{"formula": "LiCa2ZnAsTe2", "sg": "R3m", "xc": "r2SCAN", "electronic permittivity by r2SCAN": 7.66}
{"formula": "tetragonal ZnHgMg₂Se₄", "sg": "No. 121", "xc": "r2SCAN", "electronic permittivity by r2SCAN": 5.93}
{"formula": "monoclinic ScCu₂YS₄", "sg": "No. 11", "xc": "r2SCAN", "electronic permittivity by r2SCAN": 7.98}
{"formula": "tetragonal GaKTe₂", "sg": "No. 140", "xc": "r2SCAN", "electronic permittivity by r2SCAN": 6.87}
{"formula": "orthorhombic Tm₃DyO₆", "sg": "No. 73", "xc": "r2SCAN", "electronic permittivity by r2SCAN": 3.74}
{"formula": "YInAl2O6", "sg": "Pmn21", "xc": "r2SCAN", "electronic permittivity by r2SCAN": 3.93}
{"formula": "orthorhombic WSbAsSe₂", "sg": "No. 29", "xc": "r2SCAN", "electronic permittivity by r2SCAN": 18.80}
{"formula": "MgHfN2", "sg": "I41/amd", "xc": "r2SCAN", "electronic permittivity by r2SCAN": 7.45}
{"formula": "trigonal ThPbI₆", "sg": "No. 163", "xc": "r2SCAN", "electronic permittivity by r2SCAN": 4.51}
{"formula": "monoclinic Zn₂P₂S₆", "sg": "No. 12", "xc": "r2SCAN", "electronic permittivity by r2SCAN": 6.04}
{"formula": "hexagonal TaAl₃N₄", "sg": "No. 186", "xc": "r2SCAN", "electronic permittivity by r2SCAN": 7.75}
{"formula": "tetragonal ZnMgRb₂F₆", "sg": "No. 123", "xc": "r2SCAN", "electronic permittivity by r2SCAN": 2.26}
{"formula": "trigonal W₁₂Te₂Se₁₁S₁₁", "sg": "No. 157", "xc": "r2SCAN", "electronic permittivity by r2SCAN": 11.36}
{"formula": "MgGa3GeN5", "sg": "Cmc21", "xc": "r2SCAN", "electronic permittivity by r2SCAN": 5.21}
{"formula": "hexagonal NaF", "sg": "No. 194", "xc": "r2SCAN", "electronic permittivity by r2SCAN": 1.82, "measured": "NaF (Fm-3m): electronic permittivity = 1.75"}
{"formula": "Mg2HgCdS4", "sg": "I-42m", "xc": "r2SCAN", "electronic permittivity by r2SCAN": 5.02}
{"formula": "Cs3Cu2Cl5", "sg": "Pnma", "xc": "r2SCAN", "electronic permittivity by r2SCAN": 2.78}
{"formula": "tetragonal GaBe₂CuTe₄", "sg": "No. 82", "xc": "r2SCAN", "electronic permittivity by r2SCAN": 8.66}
{"formula": "monoclinic Al₂Be₃CdHg₂Cu₂Te₁₀", "sg": "No. 5", "xc": "r2SCAN", "electronic permittivity by r2SCAN": 8.74}
{"formula": "orthorhombic CuNa₃Te₂", "sg": "No. 72", "xc": "r2SCAN", "electronic permittivity by r2SCAN": 5.51}
{"formula": "tetragonal TiGe₂O₆", "sg": "No. 136", "xc": "r2SCAN", "electronic permittivity by r2SCAN": 4.95}
{"formula": "orthorhombic Zn₃Mg₂CuLi₄Rb₅TeS₉", "sg": "No. 44", "xc": "r2SCAN", "electronic permittivity by r2SCAN": 4.18}
{"formula": "HgCd4S5", "sg": "R3m", "xc": "r2SCAN", "electronic permittivity by r2SCAN": 6.19}
{"formula": "rhombohedral SnMgO₃", "sg": "No. 161", "xc": "r2SCAN", "electronic permittivity by r2SCAN": 3.74}
{"formula": "orthorhombic Be₄Zn₃O₇", "sg": "No. 36", "xc": "r2SCAN", "electronic permittivity by r2SCAN": 3.45}
{"formula": "Si3As2H6", "sg": "I-43m", "xc": "r2SCAN", "electronic permittivity by r2SCAN": 3.31}
{"formula": "rhombohedral Sr₇ZrB₆O₁₈", "sg": "No. 148", "xc": "r2SCAN", "electronic permittivity by r2SCAN": 3.00}
{"formula": "monoclinic Nb₃KO₈", "sg": "No. 11", "xc": "r2SCAN", "electronic permittivity by r2SCAN": 3.84}
{"formula": "orthorhombic YTm₂SiO₅N", "sg": "No. 36", "xc": "r2SCAN", "electronic permittivity by r2SCAN": 3.94}
{"formula": "Sc2IF5", "sg": "P4/mmm", "xc": "r2SCAN", "electronic permittivity by r2SCAN": 2.77}
{"formula": "rhombohedral SnTlF₃", "sg": "No. 161", "xc": "r2SCAN", "electronic permittivity by r2SCAN": 3.30}
{"formula": "rhombohedral Be₃P₂O₈", "sg": "No. 146", "xc": "r2SCAN", "electronic permittivity by r2SCAN": 2.64}